monoclinic Ge4SSe3 in P21, No. 4, I substituting for Se (ISe) (site 1 of 3), 1 in 12
functional: optB88-vdW
remark: doubtful: it includes the strain energy of another functional's geometry
energy of substitution: 0.7 eV

tetragonal La2Ir4NiGe3 in P-4m2, No. 115, In substituting for Ir (InIr) (site 1 of 3), 1 in 12
functional: PET-OMAD-S (machine-learned potential)
energy of substitution: 1.4 eV

In3Al3PAs5 in Pm, S substituting for As (site 3 of 5), 1 in 10
functional: PBEsol
energy of substitution: -0.1 eV

quartz-type germania, W substituting for Ge (WGe), 1 in 9
functional: PBEsol
remark: doubtful
energy of substitution: 1.9 eV

monoclinic HgGa4P4Se in Cm, No. 8, As substituting for P (AsP) (site 1 of 4), 1 in 12
functional: LDA
remark: doubtful: it includes the strain energy of another functional's geometry
energy of substitution: 0.1 eV

Mg2Ge in P31m, Zn substituting for Mg (4-fold site), 1 in 18
functional: HSE06
energy of substitution: 0.3 eV

rhombohedral Co3Pd2CuSe8 in R3m, No. 160, Bi substituting for Pd (BiPd) (4-fold site), 1 in 4
functional: r2SCAN
energy of substitution: 1.5 eV

beta-MoGe2 in I4/mmm, Cd substituting for Ge, 1 in 18
functional: HSE06
energy of substitution: 1.9 eV

hexagonal Ca2PtGe3 in P6/mmm, No. 191, Ba substituting for Ca (BaCa) (next to 8 Ge and 4 Pt), 1 in 8
functional: HSE06
remark: doubtful: it includes the strain energy of another functional's geometry
energy of substitution: 0.4 eV

hexagonal Mn3Ge, W substituting for Ge (WGe), 1 in 6
functional: PBEsol
remark: doubtful
energy of substitution: 0.6 eV

tetragonal MgCr2Te4 in I41/amd, No. 141, Zn substituting for Cr (ZnCr), 1 in 8
functional: PET-OMat-S (machine-learned potential)
energy of substitution: 0.4 eV

hexagonal SrTa4O11 in P6322, No. 182, P substituting for O (PO) (site 2 of 3), 1 in 22
functional: HSE06
energy of substitution: 6.8 eV

monoclinic KAuS3 in C2/c, No. 15, Cs substituting for K (CsK), 1 in 6
functional: optB88-vdW
remark: doubtful: it includes the strain energy of another functional's geometry
energy of substitution: -0.1 eV

ZrReSe4, In substituting for Re (InRe) in a sheet, 1 in 6
functional: HSE06
remark: doubtful: it includes the strain energy of another functional's geometry
energy of substitution: 0.0 eV

tetragonal MgSc3Ir2 in P4/mmm, No. 123, Ca substituting for Mg (CaMg), 1 in 4
functional: r2SCAN
energy of substitution: 0.7 eV

HfAg3S4 in P-43m, V substituting for Hf, 1 in 4
functional: MACE-MPA-0 (machine-learned potential)
energy of substitution: 0.8 eV

monoclinic Sr3Au2In7 in C2/m, No. 12, Sn substituting for In (SnIn) (7-fold site), 1 in 21
functional: BEEF-vdW
remark: doubtful: it includes the strain energy of another functional's geometry
energy of substitution: 0.0 eV

Mg8YZn4 in I4/mmm, Cu substituting for Mg (14-fold site), 1 in 32
functional: r2SCAN
remark: doubtful
energy of substitution: 0.4 eV

trigonal SnBiSe in P3m1, No. 156, In substituting for Bi (InBi) (next to 3 Bi and 3 Se), 1 in 8
functional: HSE06
remark: doubtful: it includes the strain energy of another functional's geometry
energy of substitution: 0.3 eV

Sr2IrPt3Ge4 in C222, La substituting for Sr, 1 in 6
functional: vdW-DF2
remark: doubtful: it includes the strain energy of another functional's geometry
energy of substitution: -0.2 eV

orthorhombic strontium hafnate (SrHfO3) in Cmcm, No. 63, Na substituting for Sr (NaSr) (8-fold site), 1 in 8
functional: PET-OMat-S+D3(BJ) (machine-learned potential)
energy of substitution: 3.7 eV

monoclinic Pb6Sn2Se7Te in Pm, No. 6, Sb substituting for Se (SbSe) (site 4 of 7), 1 in 14
functional: r2SCAN
remark: doubtful
energy of substitution: 1.6 eV

tetragonal MgIrZn2 in I4/mmm, No. 139, Ru substituting for Ir (RuIr), 1 in 9
functional: PBEsol
energy of substitution: 0.8 eV

Ba2Sr2Ca3 in R-3m, Hf substituting for Ca (next to 3 Ba, 1 Ca and 4 Sr), 1 in 12
functional: HSE06
remark: doubtful: it includes the strain energy of another functional's geometry
energy of substitution: 2.6 eV

rock-salt tin monoselenide, Pb substituting for Sn (PbSn), 1 in 16
functional: optB86b-vdW
remark: doubtful: it includes the strain energy of another functional's geometry
energy of substitution: -0.1 eV

famatinite-type Cu3AsSe4, Na substituting for Cu (NaCu) (site 2 of 2), 1 in 15
functional: HSE06
energy of substitution: -0.7 eV

tetragonal Ag2HgGeTe4 in I-4, No. 82, Cd substituting for Hg (CdHg), 1 in 4
functional: r2SCAN
energy of substitution: -0.7 eV

trigonal VPt3S8 in P-3m1, No. 164, Fe substituting for Pt (Fe_Pt) (site 1 of 2), 1 in 9
functional: r2SCAN
remark: doubtful: it includes the strain energy of another functional's geometry
energy of substitution: 0.7 eV

Ta2GaC MAX phase in P63/mmc, Mn substituting for Ta, 1 in 16
functional: PBEsol
energy of substitution: 1.4 eV

hexagonal MoNi3 in P63/mmc, No. 194, Re substituting for Mo (ReMo), 1 in 6
functional: AM05
remark: doubtful: it includes the strain energy of another functional's geometry
energy of substitution: 0.5 eV

orthorhombic BaYAgTe3 in Cmcm, No. 63, Bi substituting for Te (BiTe) (3-fold site), 1 in 18
functional: r2SCAN+D3(BJ)+SOC
remark: doubtful: it includes the strain energy of another functional's geometry
energy of substitution: 2.1 eV

tetragonal BaAg2Zn2 in I4/mmm, No. 139, Hg substituting for Zn (HgZn), 1 in 10
functional: PET-OMAD-S (machine-learned potential)
energy of substitution: -0.4 eV